DFT-r2SCAN run on Gd3Tl5O12 (space group #148) finished: modulus of rigidity (G) = 36 GPa, Young modulus = 99 GPa